Computed values

At the rev-vdW-DF2 level, Si adsorbed on Al/Ni-terminated NiAl(110) (Si areal density 1.4 nm⁻², minimum-energy site) shows a signed vertical distance of Si above the clean slab's top atoms of 1.64 angstrom, a Si–Ni NN distance of 2.27 angstrom, a Si–Al NN distance of 2.68 angstrom and a Bader effective charge of Si of -0.11 e.

At the rev-vdW-DF2 level, RuCl2(CO)2 on N/Ru(0001) at an N precoverage of 5.9 atoms/nm² (surface cell area 1.02 nm²) (remark: this method missed its lab check on clean surfaces) shows an energy of formation from Ru(s), CH4(g), H2O(g), HCl(g) and H2(g) of 1.48 eV and a weakening of adsorption relative to the clean surface (positive if weaker) of 1.66 eV.

At the DD-r2SCAN level, Si_i in low quartz (silicon(IV) oxide) (global-minimum configuration found for each charge state) (remark: a doubtful state; the supercell may bias an open shell's anisotropy; depends on the cell's size; not checked against measurements) shows a slope of defect formation energy vs. (001) biaxial tensile strain, charge state +1, Fermi level at VBM of -175 meV/%, a strain derivative of the defect formation energy for uniaxial stress along [100] (tensile strain positive), charge state +1, EF at the VBM, minimum over defect orientations of -117 meV/% and a max ∂E_form/∂ε for [100] uniaxial stress, tension positive, maximum taken over orientations, charge state q = +1, εF = VBM of -15 meV/%.

At the LC-ωPBE-D3(BJ)/SMD//B3LYP-D4 level, the cleavage of the Si–F bond in SiF3-F by aqueous H3PO4 (microsolvated by 3 extra waters, 1 mol/L etchant, associative route) (remark: this method missed its lab check) shows a Gibbs free energy of the product complex relative to the separated reactants at 25 °C of 10.3 kJ mol⁻¹.

According to DD-PBE0, 4:2:3 amorphous In-Ga-Zn oxide (In:Ga:Zn atomic ratio) (remark: a learned potential made the glass) has an electronic dielectric constant ε∞ of 3.75.

According to optB88-vdW//r2SCAN+rVV10, the reaction NH3 → NH2* + H* on bare Mo(110) (1.12 nm² cell) (remark: r2SCAN+rVV10 missed its lab check on barriers) has a transition-state energy relative to the adsorbed state of 0.82 eV and an ETS − E(separated reactants) of -0.30 eV.

At the PBE0-D3(BJ)/SMD//B3LYP-D4 level, the aqueous cleavage of the Si-O bond of SiH2(OH)-OSiH3 (a cluster model of hydrogen silsesquioxane) by acid hydrolysis with H3O⁺ (microsolvated by 3 extra waters, 1 mol/L etchant, associative route) (remark: this method missed its lab check; the change with temperature is unreliable; probably too high, as the hydronium must stay beside the bond) shows a log10 of the Eyring rate constant per bond (s⁻¹) at 80 °C and 1 M etchant of -0.2 and a log10 of the Eyring rate constant per bond (s⁻¹) at 160 °C and 1 M etchant of 0.4.

At the LDA level, AlN (wurtzite), Fe content 4.17% of cation sites (stress-free, Al46Fe2N48 SQS supercell, one configuration) (remark: the same calculation in r2SCAN+rVV10 missed its lab check) shows a high-frequency relative permittivity ε∞ perpendicular to c of 4.73 and an εzz^∞ (z ∥ c) of 4.98.

At the HSE06 level, interstitial Ru in ferroelectric LiTaO3 in R3c shows a closest ruthenium–oxygen distance, charge state +5 of 1.93 angstrom, a closest ruthenium–oxygen distance, charge state +4 of 1.96 angstrom, a closest ruthenium–oxygen distance, charge state +3 of 1.99 angstrom, a closest ruthenium–oxygen distance, charge state +2 of 2.06 angstrom and a closest ruthenium–oxygen distance, charge state 0 of 2.06 angstrom.

At the a collision-limit estimate on ωB97M-V//PBE0-D3(BJ) level, the gas-phase reaction InH2(OSiMe3) → InH2 + OSiMe3 (remark: not checked against measurements) shows an upper bound on log10(k∞/s⁻¹) at 200 °C of -26.1, an upper bound on log10(k∞/s⁻¹) at 300 °C of -18.3 and an upper bound on log10(k∞/s⁻¹) at 400 °C of -12.9.

At the r2SCAN+rVV10 level, h-BN-like AlN with 50% Cr substitution on the cation sublattice, layers constrained to be planar (stress-free, Al24Cr24N48 SQS supercell, one configuration) (remark: not checked against measurements) shows a unit-cell parameter a of 3.375 angstrom and a lattice parameter c of 4.126 angstrom.

At the transition-state theory on PBEsol with r2SCAN+rVV10's prefactor level, a single Cu adatom on Ir(111) with a quarter monolayer of O (remark: not checked against measurements; the added element's arrangement is assumed) shows a jump rate per path along the easiest diffusion direction at 25 °C of 6.2e+06 s⁻¹, a jump rate per path along the easiest diffusion direction at 100 °C of 8.2e+07 s⁻¹, a jump rate per path along the easiest diffusion direction at 250 °C of 1.6e+09 s⁻¹ and a jump rate per path along the easiest diffusion direction at 400 °C of 8e+09 s⁻¹.

At the r2SCAN+rVV10 level, NH3 adsorbed on the hydroxylated (0001) surface of wurtzite ZnO with 5.6 bridging OH per nm² (not dissociated, surface concentration 0.92E14 cm-2) (remark: not checked against measurements; the slab has an unscreened polarization field; a bond of the surface opens) shows a binding energy to the surface (negative if bound) of -1.08 eV.

At the r2SCAN+rVV10 level, adsorbed NF3 on a bare α-Al2O3 (0001) surface (not dissociated, surface concentration 0.73E14 cm-2) (remark: at best metastable, as a reacted form is lower in r2SCAN+rVV10) shows a min. d(N–Al), adsorbate N to surface Al of 2.15 angstrom and a largest F-N bond length change upon adsorption of -0.021 angstrom.

At the ωB97M-V//ωB97X-D3(BJ) level, gaseous RuMe(CO)⁻ (anion of: carbonyl(methyl)ruthenium) (remark: a ground state's spin is unsure) shows a spin multiplicity of the ground state of 3.

According to r2SCAN+rVV10 on rev-vdW-DF2 geometries, an ordered monolayer of the carboxylic acid C5H10O2 (R-COOH → RCOO* + ½ H2, R = butyl) on unmodified cobalt (0001) (packing density 4.76 molecules/nm², 1 per supercell) (remark: not checked against measurements; uncertain by about 0.2 μB) has a coating-induced spin moment change of the ferromagnetic slab of 0.2 μB per molecule.

According to rev-vdW-DF2, V3Al in Pm-3n (remark: has imaginary modes) has an average volume per atom of 13.6 Å³ per atom.

At the r2SCAN level, the bcc Mo(110) / 2.6 O atoms per nm² / fcc Cu(111) junction (listed from the bottom up, matched at 11:14 surface cells, strained by up to 1.7%, each crystal's close-packed rows turned from the last one's by 4°) (remark: this method missed its lab check; an idealized interface; the parted faces rebuild) shows a work of separation W_sep at the weakest plane of 2.79 J m-2.

At the HSE06+D3(BJ) level, a dangling O bond (O bonded to only one Al) near the amorphous Al2O3/single-layer MoS2 interface (0.3 Å into the amorphous Al2O3 from interface 2, Fermi level at the VBM of monolayer MoS2, against H2 molecules) (remark: one site in one model; a nearby site is lower; a lower state of another sort isn't counted; not converged with the cell's size; not checked against measurements) shows a defect formation energy from the H-passivated site, charge state -1 of 4.04 eV.

According to r2SCAN, a Ga atom (bonded to 5 O; 3.59 Å from the defect) at interstitial H (charge -1; as H on metal; nearest metals Zn at 1.6 Å, In at 1.9 Å, Zn at 2.9 Å, In at 3.1 Å and Ga at 3.2 Å) in amorphous InGaZnO4 quenched at 270 K/ps (remark: such values missed their lab check; a learned potential made the glass; usually not the lowest form at this charge) has a nuclear quadrupole coupling constant C_Q of ⁷¹Ga of -31.3 MHz and a quadrupolar asymmetry of 0.21.

According to r2SCAN+rVV10, ZnO (wurtzite), Mg content 75% of cation sites (fully relaxed, single Mg36Zn12O48 SQS, single domain) has a frozen-ion piezoelectric constant e33 of -0.23 C/m², an internal-strain term of e33 of 1.98 C/m² and a clamped-ion elastic modulus C33 of 265 GPa.

According to transition-state theory on rev-vdW-DF2//r2SCAN+rVV10 (no better than guessing on published processes), the initial uptake of Ge2H6 with no inhibitor on bare Si(100), with buckled dimers (p(2×2)) versus amorphous Si2N2O with 1.7 NH2, 3.4 OH and 3.4 NH per nm² (at 10 Pa precursor) (remark: this method missed its lab check on sticking probabilities; first steps on ideal surfaces, not a film's selectivity; one patch of a glass that a learned potential made; the limits are for a further step that takes 1 s or no time; the slab has a lower form; this approach missed its lab check on selectivity; uptake on Si2N2O is rough) has a lower limit of log₁₀[r_uptake(bare Si)/r_uptake(Si2N2O)] at 600 °C of 8.9 and a log10 uptake rate ratio (bare Si/Si2N2O, 600 °C, upper bound) of 11.2.

At the CCSD(T)//PBE0-D3(BJ) level, the gas-phase reaction Ga(NEtMe)3 + H2S → Ga(NEtMe)2(SH) + HNEtMe (remark: not checked against measurements; the reactants first form a complex; the barrier from the reactants' complex may be much higher) shows a one-step barrier height in enthalpy at 298 K with respect to the free reactants of -4.7 kJ mol⁻¹.

At the harmonic transition-state theory on optB88-vdW//rev-vdW-DF2 level, HF* dissociation to F* and H* on the Si/Ti-terminated Ti5Si3(0001) surface (remark: the same calculation in rev-vdW-DF2 missed its lab check on barriers; the program warned about an electronic state) shows a log10(k1/s⁻¹), forward step, T = 200 °C of 13.0, a log10(k1/s⁻¹), forward step, T = 300 °C of 13.1, a log10(k1/s⁻¹), forward step, T = 400 °C of 13.1, a log10 kb (s⁻¹ per site, unit coverages) at 300 °C of -16.3 and a log10 of the reactive sticking probability at 300 °C of 0.0.